{"compound": "CaVNiSb2", "space_group": "F222", "method": "PBEsol+DMFT", "largest long-lived d-shell local moment in the paramagnetic state [μB]": 1.794, "maximum equal-time d-shell moment [μB]": 2.577}
{"compound": "BaPtAuIn", "space_group": "R3m, no. 160", "method": "r2SCAN-L", "electronic DOS in a window of about ±0.2 eV centered on the Fermi energy [states/eV per atom]": 0.473, "mean magnitude of the group velocity on the Fermi surface [10⁵ m/s]": 6.454}
{"compound": "tetragonal Ag₂CdI₄", "space_group": "I4̄2m, no. 121", "system": "biaxially strained by +2.4% in the (100) plane, cell otherwise fixed", "method": "r2SCAN meta-GGA", "lowest zone-center optical phonon frequency (negative if imaginary) [cm-1]": 27.86, "one-third of the trace of the high-frequency dielectric tensor": 4.147, "isotropically averaged refractive index n(λ → ∞)": 2.036}
{"compound": "K₄Ta₃NbO₁₂", "space_group": "Im3̄m, no. 229", "method": "SevenNet-0 (machine-learned potential)", "longitudinal acoustic velocity (polycrystalline average) [km/s]": 7.224, "shear sound speed (polycrystalline) [km/s]": 4.193, "Debye temperature from elastic constants [K]": 586.8}
{"compound": "InGaSSe₂", "space_group": "R3m, no. 160", "method": "B3PW91", "calculated energy gap [eV]": 1.81}
{"compound": "In₃Al₂As₂Bi₃", "space_group": "Imm2, no. 44", "method": "r2SCAN+D3(BJ)", "V/N [Å3/atom]": 31.4}
{"compound": "alpha-Ti", "space_group": "P63/mmc", "system": "+2% uniaxial strain along [0001], other dimensions held", "method": "HSE06 hybrid DFT", "calculated energy gap [eV]": 0.00, "measured": "unstrained Ti (P63/mmc): band gap 0 eV (a metal, no gap)"}
{"compound": "HfTi2GeO8", "space_group": "Immm", "method": "DSH", "calculated direct band gap [eV]": 4.410}